Calculations on the recoil ejection of SiCl3 from the surface of clean Si(100)-p(2×2) buckled-dimer surface after addition of 6.8 HCl per nm² (individual trajectory after a 4.343 eV surface-normal kick toward the vacuum on SiCl<sub>3</sub> as a whole, linked to the slab by 1 Si–Si bond, its Si located 1.03 Å below the uppermost atom, 1.18 nm² cell at 0 K) with r2SCAN molecular dynamics yield a Δz(SiCl<sub>3</sub>, t = 22.79 fs) of 0.55 Å, a Δz(SiCl<sub>3</sub>, t = 44.79 fs) of 1.02 Å, a Δz(SiCl<sub>3</sub>, t = 73.39 fs) of 1.52 Å, a Δz(SiCl<sub>3</sub>, t = 112.99 fs) of 2.00 Å and a Δz(SiCl<sub>3</sub>, t = 200.99 fs) of 2.50 Å.